First-principles data

At the DFT-r2SCAN level, Mn→Al substitution (Mn in place of Al) at the Σ3 (111)[1-10] symmetric tilt GB in CsCl-structure NiAl (lowest-energy site, one solute atom per 0.57 nm²) shows a d_min(Mn-Ni) at the Mn solute of 2.62 Å, a d_min(Mn-Al) at the Mn solute of 2.90 Å, a QTAIM charge of the Mn solute of 0.67 e, a Hirshfeld magnetic moment of the Mn solute of 3.87 Bohr magnetons and a Mn solute Voronoi volume of 14.1 Å^3.